- amorphous InGaZnO4 quenched at 3 K/ps, O atom (bonded to 1 In, 2 Ga and 1 Zn; 2.77 Å from the defect) at an O vacancy holding one H (charge -1; as H on metal; the missing O was bonded to 3 In; nearest metals In at 1.6 Å, In at 2.1 Å, In at 2.2 Å, Ga at 2.9 Å and Ga at 3.5 Å): DFT-r2SCAN (remark: not checked against measurements; a learned potential made the glass; metals trap two of the electrons, and in HSE06 such forms are almost never as stable as charge +1; without the cell's charged background, about 0.2 eV higher per unit of positive charge; with the core hole its sign may differ) initial-state chemical shift of the O 1s binding energy from its mean in the defect-free film -0.45 eV, initial-state contribution to the O 1s binding energy shift, referenced to the same atom with no defect present -0.10 eV
- In-Ga-Zn oxide (amorphous, 5:1:3 metal atomic ratio), O atom (bonded to 2 In and 1 Ga; 1.57 Å from the defect) at interstitial H (charge -1; as a hydroxyl; nearest metals Zn at 2.5 Å, Zn at 2.6 Å, Zn at 2.6 Å, In at 2.9 Å and In at 2.9 Å): DFT-r2SCAN (remark: not checked against measurements; a learned potential made the glass; metals trap two of the electrons, and in HSE06 such forms are almost never as stable as charge +1; includes a lasting rearrangement of the glass; without the cell's charged background, about 0.2 eV higher per unit of positive charge; with the core hole its sign may differ) initial-state chemical shift of the O 1s binding energy from its mean in the defect-free film -0.20 eV, initial-state contribution to the O 1s binding energy shift, referenced to the same atom with no defect present 0.04 eV
- In-Ga-Zn oxide (amorphous, 1:1:4 metal atomic ratio), O atom (bonded to 1 In and 3 Zn; 2.70 Å from the defect) at interstitial H (charge -1; as a hydroxyl; nearest metals Zn at 2.5 Å, In at 2.5 Å, Zn at 2.6 Å, Zn at 2.6 Å and In at 2.7 Å): DFT-r2SCAN (remark: not checked against measurements; a learned potential made the glass; it may ionize in a larger cell; metals trap two of the electrons, and in HSE06 such forms are almost never as stable as charge +1; includes a lasting rearrangement of the glass; without the cell's charged background, about 0.2 eV higher per unit of positive charge; with the core hole its sign may differ) initial-state chemical shift of the O 1s binding energy from its mean in the defect-free film 0.01 eV, initial-state contribution to the O 1s binding energy shift, referenced to the same atom with no defect present 0.06 eV
- a-InZnO (In:Zn = 1:3), O atom (bonded to 3 In and 1 Zn; 3.85 Å from the defect) at interstitial H (charge -1; as a hydroxyl; nearest metals Zn at 2.2 Å, Zn at 2.4 Å, Zn at 2.4 Å, Zn at 2.4 Å and Zn at 2.4 Å): DFT-r2SCAN (remark: not checked against measurements; a learned potential made the glass; it may ionize in a larger cell; metals trap two of the electrons, and in HSE06 such forms are almost never as stable as charge +1; without the cell's charged background, about 0.2 eV higher per unit of positive charge; with the core hole its sign may differ) initial-state chemical shift of the O 1s binding energy from its mean in the defect-free film 0.20 eV, initial-state contribution to the O 1s binding energy shift, referenced to the same atom with no defect present -0.03 eV